Calculated properties

a mean-field microkinetic model on optB88-vdW//rev-vdW-DF2 (worse than guessing on published processes) run on thermal atomic layer deposition of ruthenium on Ru(10-11) with (ethylbenzene)(1,3-butadiene)ruthenium (EBBDRu) as the precursor and H2O as the co-reactant, doses: 10 Pa for 2 s then 100 Pa for 10 s, with 5 s purges, PhEt: ethylbenzene (remark: this model missed its lab check; the precursor already loosens a ligand as it lands; the model has no sink for the precursor's carbon, so any that stays limits growth; self-limited growth) finished: net Ru loading per cycle at T = 300 °C = 1.7 atoms/nm², net Ru loading per cycle at T = 400 °C = 4.7 atoms/nm²